First-principles data

formula, symmetry, case, theory, remark, relative enthalpy ΔH vs. the R3c polymorph [meV per atom]
Bi1 O3 Sc1, "Pm3̄m, no. 221", under 5 GPa, AM05, doubtful: it includes the strain energy of another functional's geometry, 311.5